First-principles data

[PBE] La1 Ru3 Si2 (P6/mmm, no. 191): density of electronic states g(E) within roughly 0.4 eV on either side of the Fermi level = 0.865 states/eV per atom
[PBEsol] C3 N1 Ti4 (R-3m, no. 166), neutral antisite C on the N sublattice (C_N), 32 atoms/cell: density of electronic states g(E) within roughly 0.4 eV on either side of the Fermi level = 0.196 states/eV per atom
[PBE] Ag1 Au1 (P-6m2, no. 187) (remark: doubtful): density of electronic states g(E) within roughly 0.4 eV on either side of the Fermi level = 0.316 states/eV per atom
[PBEsol] Ge4 Pb1 Si3 Sn8 (P3m1, no. 156): density of electronic states g(E) within roughly 0.4 eV on either side of the Fermi level = 0.230 states/eV per atom, excess enthalpy over a mechanical mixture of P3m1 Sn2GeSi and P3m1 Sn2GePb = -3.877 meV/atom
[PBEsol] VMoB4 (Pmmm): density of electronic states g(E) within roughly 0.4 eV on either side of the Fermi level = 0.446 states/eV per atom
[PBEsol] HfWO5 (Pm), neutral H interstitial, under -1% of biaxial strain in the (001) plane (on the ordered crystal's own axes), 28-atom cell: density of electronic states g(E) within roughly 0.4 eV on either side of the Fermi level = 0.044 states/eV per atom
[optB88-vdW] CoPt3Cu2 (P3m1), Ir substituting for Pt (next to 3 Co and 9 Pt), 16.7% Ir: density of electronic states g(E) within roughly 0.4 eV on either side of the Fermi level = 0.836 states/eV per atom, degree of spin polarisation around EF = -23.58 %, net spin magnetic moment per cell = 3.853 μ_B, maximum local spin moment = 1.769 μ_B
[PBEsol] Au1 Cu3 Pd2 Sn6 (R3, no. 146): density of electronic states g(E) within roughly 0.4 eV on either side of the Fermi level = 0.346 states/eV per atom
[AM05] Ag1 As2 Cu1 Mg2 (P-4m2, no. 115), Ge substitutional on As (Ge_As), substitution level 1/8: density of electronic states g(E) within roughly 0.4 eV on either side of the Fermi level = 0.159 states/eV per atom
[PBE] Mo1 Se4 Ta1 (P-6m2, no. 187), neutral antisite Mo on the Se sublattice (Mo_Se) (next to 3 Ta), 24 atoms/cell: density of electronic states g(E) within roughly 0.4 eV on either side of the Fermi level = 0.222 states/eV per atom
[PBE] Si4GeC3 (P-43m), Al substituting for Si, 12.5% Al (remark: doubtful: the average over energy may be far from the value at the Fermi level itself, and can even change the other way): density of electronic states g(E) within roughly 0.4 eV on either side of the Fermi level = 0.211 states/eV per atom
[r²SCAN] Al1 Mg3 Si8 (R-3m, no. 166) (remark: doubtful): density of electronic states g(E) within roughly 0.4 eV on either side of the Fermi level = 0.222 states/eV per atom